With r2SCAN+rVV10, we obtain for monoclinic Mg2Fe2Se5 [C2, no. 5] a heat of formation of -0.77 eV atom⁻¹.